| Formula | Case | Theory | Remark | Transition level above valence band of GaAs (0/-2) [eV] |
|---|---|---|---|---|
| O interstitial adjacent to the Ga-terminated GaAs(001)/Al$_{2}$O$_{3}$ interface | 0.5 Å into the GaAs from interface 2, the lower cation-terminated (001) face of GaAs against Al2O3, bonded to 1 As + 1 Ga at charge 0, bonded to 1 Al + 2 Ga at charge -2 | HISS | one site in one model; its depth differs with its charge; the same calculation in HSE06 missed its lab check | 1.35 |